tetragonal AgAu4 (#139), neutral Ag interstitial (Ag_i), supercell of 25 atoms by DFT-r2SCAN -> maximum change in position of a host atom 1.220 Å
triclinic PbSSnTe (#2), neutral H interstitial (H_i), supercell of 32 atoms by DFT-r2SCAN -> maximum change in position of a host atom 0.448 Å